First-principles data

When an In atom (bonded to 6 O; 3.71 Å from the defect) at an O vacancy holding one H (charge +1; as H on metal; the missing O was bonded to 3 In and 1 Zn; nearest metals Zn at 2.1 Å, In at 2.1 Å, In at 2.6 Å, In at 2.8 Å and Ga at 3.0 Å) in non-crystalline InGaZnO$_{4}$ is calculated with r²SCAN (remark: such values missed their lab check, which had only other elements; a learned potential made the glass; the structure isn't a minimum in HSE06), the quadrupole coupling C_Q of ¹¹⁵In is 251 MHz and the field-gradient asymmetry η is 0.53.
We ran HSE06 on r2SCAN geometries on an In atom (bonded to 6 O; 2.87 Å from the defect) at an O vacancy holding one H (charge -1; as H on metal; the missing O was bonded to 3 In; nearest metals In at 1.5 Å, In at 2.1 Å, In at 2.4 Å, Zn at 2.4 Å and In at 3.6 Å) in amorphous oxide of In and Zn in the atomic ratio 2:1 (remark: such values missed their lab check, which had only other elements; a learned potential made the glass; it may ionize in a larger cell; metals trap two of the electrons, and in HSE06 such forms are almost never as stable as charge +1; includes a lasting rearrangement of the glass) and found that its quadrupole coupling C_Q of ¹¹⁵In is -158 MHz.
When an In atom (neighbours O at 2.01, 2.09, 2.09, 2.41 and 2.41 Å; nearest metal In at 3.14 Å; 2.48 Å from the defect) at an O vacancy (charge +2; the missing O was bonded to 2 In, 1 Ga and 1 Zn; nearest metals Zn at 1.9 Å, In at 2.3 Å, In at 2.5 Å, Ga at 2.5 Å and Ga at 3.6 Å) in non-crystalline In–Ga–Zn oxide with [In]:[Ga]:[Zn] = 10:1:1 is calculated with HSE06 on r2SCAN geometries (remark: such values missed their lab check, which had only other elements; a learned potential made the glass), the quadrupole coupling C_Q of ¹¹⁵In is -410 MHz and the field-gradient asymmetry η is 0.61.
We ran LAK on r2SCAN geometries on an In atom (bonded to 5 O; 3.34 Å from the defect) at interstitial H (charge -1; as H on metal; nearest metals Ga at 1.6 Å, Zn at 2.4 Å, In at 2.7 Å, In at 3.3 Å and In at 3.3 Å) in non-crystalline In–Ga–Zn oxide with [In]:[Ga]:[Zn] = 2:1:1 (remark: such values missed their lab check, which had only other elements; a learned potential made the glass; usually not the lowest form at this charge) and found that its quadrupole coupling C_Q of ¹¹⁵In is 164 MHz.
We ran LAK on r2SCAN geometries on an In atom (bonded to 4 O; 2.86 Å from the defect) at an O vacancy holding one H (charge -1; as H on metal; the missing O was bonded to 1 In, 1 Ga and 1 Zn; nearest metals Zn at 1.8 Å, In at 1.8 Å, In at 2.8 Å, In at 2.9 Å and Ga at 3.1 Å) in non-crystalline In–Ga–Zn oxide with [In]:[Ga]:[Zn] = 4:2:3 (remark: such values missed their lab check, which had only other elements; a learned potential made the glass; metals trap two of the electrons, and in HSE06 such forms are almost never as stable as charge +1) and found that its quadrupole coupling C_Q of ¹¹⁵In is 300 MHz.
When an In atom (bonded to 5 O and 1 H; to 6 O without the defect; 1.98 Å from the defect) at an O vacancy holding one H (charge +1; as H on metal; the missing O was bonded to 2 In, 1 Ga and 1 Zn; nearest metals In at 2.0 Å, In at 2.2 Å, Zn at 2.5 Å, Ga at 2.8 Å and Zn at 3.6 Å) in amorphous In-Ga-Zn oxide (In:Ga:Zn = 5:1:3) is calculated with HSE06 on r2SCAN geometries (remark: such values missed their lab check, which had only other elements; a learned potential made the glass; the structure isn't a minimum in HSE06), the quadrupole coupling C_Q of ¹¹⁵In is -157 MHz.
We ran HSE06 on r2SCAN geometries on an In atom (bonded to 6 O at 2.13 to 2.33 Å) in non-crystalline In–Ga–Zn oxide with [In]:[Ga]:[Zn] = 3:2:1 (quenched structure 2, no defects) (remark: such values missed their lab check, which had only other elements; a learned potential made the glass) and found that its quadrupole coupling C_Q of ¹¹⁵In is 187 MHz.
We ran LAK on r2SCAN geometries on an In atom (neighbours O at 2.07, 2.10, 2.13, 2.18 and 2.29 Å; nearest metal In at 3.13 Å; 2.34 Å from the defect) at an O vacancy (charge +2; the missing O was bonded to 4 In; nearest metals In at 1.8 Å, In at 2.3 Å, In at 2.7 Å, In at 2.7 Å and In at 3.4 Å) in amorphous oxide of In and Zn in the atomic ratio 1:1 (remark: such values missed their lab check, which had only other elements; a learned potential made the glass; the structure isn't a minimum in HSE06; includes a lasting rearrangement of the glass) and found that its quadrupole coupling C_Q of ¹¹⁵In is -174 MHz and its field-gradient asymmetry η is 0.52.